{"formula": "Ba3Al2Si2", "sg": "Immm, no. 71", "case": "neutral missing silicon atom (V_{Si}), 35 atoms per supercell, pure elements as reference", "xc": "PET-MAD-S 1.6 (machine-learned potential)", "E_f [eV]": 2.19}
{"formula": "ScInGaN3", "sg": "Imm2", "case": "neutral N interstitial, under -2.4% of biaxial strain in the (001) plane ({001} on the underlying tetragonal axes), 30-atom cell, from the pure elements", "xc": "PBEsol", "E_f [eV]": 1.95}
{"formula": "GeSb2Se2Te2", "sg": "R3m, no. 160", "case": "neutral native antimony interstitial (Sb_{i}), 28 atoms per supercell, pure elements as reference", "xc": "rVV10", "E_f [eV]": 2.19}
{"formula": "AuCu3-type YSn3", "case": "neutral native tin interstitial (Sn_{i}), supercell size: 32 atoms, chemical potential limit: Y-rich", "xc": "PBEsol", "E_f [eV]": 3.88}
{"formula": "ScInN2", "sg": "R-3m", "case": "neutral N vacancy (next to 3 In and 3 Sc), 32-atom cell, from the pure elements", "xc": "PBE", "E_f [eV]": 2.10}
{"formula": "CdZn5Te6", "sg": "P1, no. 1", "case": "neutral missing tellurium atom (V_{Te}) (site 5 of 6), 24 atoms per supercell, pure elements as reference", "xc": "r²SCAN", "E_f [eV]": 3.00}
{"formula": "alpha-strontium disilicide", "case": "neutral missing silicon atom (V_{Si}), supercell size: 24 atoms, chemical potential limit: Sr-rich", "xc": "PET-OMAD-S (machine-learned potential)", "E_f [eV]": 0.33}
{"formula": "In4SbP3", "sg": "P-43m, no. 215", "case": "neutral missing indium atom (V_{In}), 32 atoms per supercell, pure elements as reference", "xc": "PBE", "remark": "doubtful: it includes the strain energy of another functional's geometry", "E_f [eV]": 1.85}
{"formula": "2H-MoS2", "sg": "P63/mmc", "case": "neutral S-on-Mo antisite, under +1% of biaxial strain in the (0001) plane, 24-atom cell, S-rich", "xc": "r2SCAN+rVV10", "remark": "doubtful: it includes the strain energy of another functional's geometry", "E_f [eV]": 3.09}
{"formula": "hexagonal Li3Sb", "sg": "P63/mmc", "case": "neutral Li-on-Sb antisite, 24-atom cell, Sb-rich", "xc": "MACE-MPA-0 (machine-learned potential)", "E_f [eV]": 4.27}
{"formula": "full-Heusler LiPd2Ge", "case": "neutral missing palladium atom (V_{Pd}), 32 atoms per supercell, pure elements as reference", "xc": "PBEsol", "E_f [eV]": 0.79}
{"formula": "LiTi3Se6", "sg": "P-3m1, no. 164", "case": "neutral missing titanium atom (V_{Ti}) (site 1 of 2), 30 atoms per supercell, pure elements as reference", "xc": "r2SCAN+rVV10", "remark": "doubtful: it includes the strain energy of another functional's geometry", "E_f [eV]": 4.83}
{"formula": "SnGe", "sg": "Pmma, no. 51", "case": "neutral missing germanium atom (V_{Ge}), supercell size: 32 atoms, chemical potential limit: Ge-rich", "xc": "SevenNet-l3i5 (machine-learned potential)", "E_f [eV]": 0.86}
{"formula": "Ba3TaTi2O9", "sg": "Cmmm, no. 65", "case": "neutral missing barium atom (V_{Ba}) (site 1 of 2), 30 atoms per supercell, pure elements as reference", "xc": "PET-OMAD-S (machine-learned potential)", "E_f [eV]": 3.72}
{"formula": "Ge3Si3N8", "sg": "Pm", "case": "neutral Ge vacancy (site 2 of 3), 28-atom cell, from the pure elements", "xc": "PBEsol", "E_f [eV]": 9.40}
{"formula": "Ga5As4Sb", "sg": "Cm", "case": "neutral As-on-Ga antisite (site 5 of 5), 30-atom cell, from the pure elements", "xc": "r²SCAN", "remark": "doubtful: it includes the strain energy of another functional's geometry", "E_f [eV]": 1.99}
{"formula": "Ga5Al2P2As5", "sg": "Cm, no. 8", "case": "neutral missing gallium atom (V_{Ga}) (site 5 of 5), 42 atoms per supercell, pure elements as reference", "xc": "revPBE+D3(BJ)", "remark": "doubtful: it includes the strain energy of another functional's geometry", "E_f [eV]": 4.42}
{"formula": "Pb2SSe", "sg": "R-3m, no. 166", "case": "neutral missing sulfur atom (V_{S}), 28 atoms per supercell, pure elements as reference", "xc": "PBE", "E_f [eV]": 2.05}
{"formula": "ZrTi3Si4", "sg": "Pm", "case": "neutral Ti vacancy (site 2 of 3), 32-atom cell, from the pure elements", "xc": "SevenNet-0 (machine-learned potential)", "E_f [eV]": 2.71}
{"formula": "Hf3Zr2C2N3", "sg": "Cm, no. 8", "case": "neutral missing carbon atom (V_{C}) (next to 5 Hf and 1 Zr), 30 atoms per supercell, pure elements as reference", "xc": "PBE", "E_f [eV]": 1.96}
{"formula": "PdPtSTe", "sg": "Pmm2, no. 25", "case": "neutral palladium on the platinum site (Pd_{Pt}), 32 atoms per supercell, pure elements as reference", "xc": "SevenNet-0 (machine-learned potential)", "E_f [eV]": -0.22}
{"formula": "In2Ga3Sb5", "sg": "C2, no. 5", "case": "neutral indium on the gallium site (In_{Ga}) (site 1 of 2), 30 atoms per supercell, pure elements as reference", "xc": "PET-MAD-S 1.6 (machine-learned potential)", "E_f [eV]": 0.04}
{"formula": "beta-Si3N4", "sg": "P63/m", "case": "neutral Si vacancy, 28-atom cell, Si-rich", "xc": "optB88-vdW", "remark": "doubtful: it includes the strain energy of another functional's geometry", "E_f [eV]": 11.56}
{"formula": "iron(II) iodide", "sg": "P-3m1, no. 164", "case": "neutral missing iron atom (V_{Fe}), supercell size: 27 atoms, chemical potential limit: Fe-rich", "xc": "rVV10", "E_f [eV]": -0.36}
{"formula": "Na3Li3CdBr8", "sg": "C2/m, no. 12", "case": "neutral cadmium on the sodium site (Cd_{Na}) (site 1 of 2), 30 atoms per supercell, pure elements as reference", "xc": "PBEsol+D3(BJ)", "E_f [eV]": 3.76}
{"formula": "Cu2InGaO4", "sg": "P-3m1, no. 164", "case": "neutral native oxygen interstitial (O_{i}), 32 atoms per supercell, pure elements as reference", "xc": "LDA", "remark": "doubtful: it includes the strain energy of another functional's geometry", "E_f [eV]": -0.72}
{"formula": "H4CdZnO4", "sg": "P2/m, no. 10", "case": "neutral missing oxygen atom (V_{O}) (1-fold site), 30 atoms per supercell, pure elements as reference", "xc": "MACE-MPA-0+D3(BJ) (machine-learned potential)", "E_f [eV]": 3.77}
{"formula": "Ag2Ti2SiGe", "sg": "Pmn21", "case": "neutral Si-on-Ag antisite (next to 2 Ag, 3 Ge, 1 Si and 6 Ti), 24-atom cell, from the pure elements", "xc": "PBEsol", "E_f [eV]": 0.04}
{"formula": "YSc2In2N5", "sg": "Cm, no. 8", "case": "neutral missing nitrogen atom (V_{N}) (next to 3 In and 3 Sc), 30 atoms per supercell, pure elements as reference", "xc": "TPSS", "remark": "doubtful: it includes the strain energy of another functional's geometry", "E_f [eV]": 2.34}
{"formula": "diamond cubic Si", "sg": "Fd-3m", "case": "neutral Si interstitial, 54-atom cell, from the pure elements", "xc": "PBE", "remark": "doubtful", "E_f [eV]": 3.45}
{"formula": "HfTiGe2Te8", "sg": "Cm, no. 8", "case": "neutral missing tellurium atom (V_{Te}) (site 1 of 8), 36 atoms per supercell, pure elements as reference", "xc": "rVV10", "E_f [eV]": 1.75}
{"formula": "Ge3Si5", "sg": "R3m, no. 160", "case": "neutral silicon on the germanium site (Si_{Ge}) (site 3 of 3), supercell size: 32 atoms, chemical potential limit: Si-rich", "xc": "PBE", "E_f [eV]": 0.03}